| Compound | Space group | System | Method | Remark | Result |
|---|---|---|---|---|---|
| In4NP2As | Pmm2, orthorhombic | - | HSE03 | - | DOS within ~0.4 eV of E_F 0.025 states/eV per atom |
| CaWF6 | P312 | - | r2SCAN+SOC | - | cell volume per atom 15.1 A^3/atom |
| CaMg2ZnBi2N6 | P1, triclinic | - | DFT (LDA) | - | theoretical band gap 0.23 eV |
| La2Ir2Ni | Immm, orthorhombic | - | DFT (LDA) | doubtful: it includes the strain energy of another functional's geometry | ΔE_f -0.54 eV/atom |
| Cd2HgSeTe2 | Cm, monoclinic | strained +2.25% in shear between [001] and [010] | DFT (LDA) | - | total energy per atom referenced to zero strain 1.028 meV per atom; shear stress 0.477 GPa |
| AuSn2Bi3 | Cc, monoclinic | - | DFT-HSE06 | - | theoretical band gap 0.00 eV |
| ordered Ba0.25Sr0.75HN | Imm2, orthorhombic | - | DFT-PBEsol | - | theoretical minimum vertical band gap 1.226 eV |
| ScAuGaAl4 | P4/mmm | - | DFT-PBEsol | without LO-TO splitting | highest optical phonon frequency at Γ 326 cm^-1 |